Calculated properties

the reaction Zr(CH3)CpCl2* → ZrCpCl2* + CH3* on Al-terminated D023-ZrAl3(110) was studied in r2SCAN+rVV10//rev-vdW-DF2 (remark: this method puts whole depositions too far uphill), where its reaction energy with each species adsorbed separately equals -0.46 eV.

Within optB88-vdW//rev-vdW-DF2, the bimolecular surface step between Pt(acac)* and O* on Pt(111) that yields Pt(CH3C(O)CHC(CH2)O)* + OH* (acac: acetylacetonate) (remark: this method puts whole depositions too far uphill) is found to have a reaction energy with each species adsorbed separately of -0.14 eV.

the reaction Hf(CH3)2Cp2* → Hf(CH2)(CH3)Cp2* + H* on Si-terminated HfSi(210) (axes b < c < a) was studied in RPBE//rev-vdW-DF2 (remark: this method puts whole depositions too far uphill), where its reaction energy with each species adsorbed separately equals 0.45 eV.

The etch step F(g) → F (on its neighbour Si), with the surface's Si-Si parted (the first reaction of F• near the Ge-Si back bond of (*Si)2(*SiF)GeF; Ge in place of the reacting Si atom) on F-terminated Si(100)-(2×1), one F per dimer atom (1.18 nm² surface cell) was studied in rev-vdW-DF2//r2SCAN+rVV10 (remark: not checked against measurements), where its reaction energy referenced to the separated reactants equals -3.59 eV.

The etch step (*Ge)2SiCl2 → the surface without it + SiCl2(g) (SiCl2 leaving; once the site has reacted with 1 Cl2) on Si0.5Ge0.5(100)-2×1 with one Cl saturating the dangling bond of each dimer atom (at the Si that starts bonded to Cl at 2.03, Cl at 2.09, Ge at 2.37 and Ge at 2.43 Å, whose 2.37 Å bond breaks, whose 2.43 Å bond breaks, 1.22 nm² cell) was studied in HSE06-D3(BJ)//r2SCAN+rVV10 (remark: r2SCAN+rVV10 missed its lab check on desorption; includes the strain of a crowded layer; one random arrangement of the alloy), where its reaction energy to separated products equals 1.70 eV.

the surface step [CoO(Me-amd)]_ads → [CoO]_ads + [Me-amd]_ads on the Co(0001) facet (Me-amd: N,N'-dimethylacetamidinate) was studied in r2SCAN+rVV10//rev-vdW-DF2 (remark: this method puts whole depositions too far uphill), where its reaction energy with each species adsorbed separately equals 0.31 eV.

Within RPBE//rev-vdW-DF2, the cyclo[CH(SiI2)CHCHCHCH]* → cyclo[CH(SiI)CHCHCHCH]* + I* step on C54-TiSi2(131) (Si/Ti termination, axes a < b < c) (remark: not checked against measurements) is found to have a reaction energy with each species adsorbed separately of -0.67 eV.

Within r2SCAN+rVV10//rev-vdW-DF2, the reaction CH3CHCHC* → CH2CHCHC* + H* on Al/Ru-terminated RuAl(110) (remark: not checked against measurements; the slab's lower magnetic state isn't used) is found to have a reaction energy with each species adsorbed separately of -0.18 eV.